| compound | space group | method | offset of the lowest direct gap above the band gap calculated with DD-RSH-CAM [eV] |
|---|---|---|---|
| Ta$_3$Ir$_4$Al$_2$Sb$_3$ | Fmm2, No. 42 | DD-RSH-CAM with spin-orbit coupling | 0.06 |
| BiBO3 | P213 | DD-RSH-CAM with spin-orbit coupling | 0.32 |
| MgNiF$_6$ | R-3, No. 148 | DD-RSH-CAM | 0.21 |
| ScAlO3 | R3c | DD-RSH-CAM | 0.16 |
| Zn$_3$Be$_4$O$_7$ | P6$_3$, No. 173 | DD-RSH-CAM with spin-orbit coupling | 0.00 |
| Pd$_2$S$_3$ | Pmmn, No. 59 | DD-RSH-CAM with spin-orbit coupling | 0.06 |
| wakefieldite (YVO$_4$) | - | DD-RSH-CAM with spin-orbit coupling | 0.00 |
| Rb$_3$Ca$_2$F$_7$ | I4/mmm, No. 139 | DD-RSH-CAM with spin-orbit coupling | 0.05 |
| BaWS4 | P21/c | DD-RSH-CAM with spin-orbit coupling | 0.00 |